DFT results

NiNb4P [P4/mcc, No. 124], point defect O_i^{0}, 24-atom supercell, referenced to the pure elements / HSE (remark: doubtful: it includes the strain energy of another functional's geometry) / energy of formation -2.12 eV
La2Rh4ZnGe3 [P-4m2], neutral Rh-on-Ge antisite (4-fold site), 30-atom cell, from the pure elements / GGA-PBEsol / energy of formation 1.26 eV
Sn5RhLa [P4/mmm, No. 123], point defect Rh_La^{0}, 28-atom supercell, referenced to the pure elements / HSE (remark: doubtful: it includes the strain energy of another functional's geometry) / energy of formation 2.05 eV
Y3Sc5N8 [Pm], neutral Y-on-Sc antisite (site 3 of 5), 32-atom cell, from the pure elements / GGA-PBEsol / energy of formation 0.55 eV
TaSnTiS6 [Cm, No. 8], point defect V_S^{0} (next to 2 Sn and 1 Ti), 27-atom supercell, referenced to the pure elements / optB88-vdW (remark: doubtful: it includes the strain energy of another functional's geometry) / energy of formation 1.14 eV
InPd2 [C2/m, No. 12], point defect V_Pd^{0} (next to 6 In and 6 Pd), 36-site supercell, μ_Pd at the Pd-rich limit / r²SCAN / energy of formation 1.37 eV
InSbSe3, point defect Sb_In^{0} in a sheet, 35-atom supercell, referenced to the pure elements / LDA (remark: doubtful: it includes the strain energy of another functional's geometry) / energy of formation 0.85 eV
Zn2CuPd [P4/mmm, No. 123], point defect V_Pd^{0}, 32-atom supercell, referenced to the pure elements / HSE (remark: doubtful: it includes the strain energy of another functional's geometry) / energy of formation 1.77 eV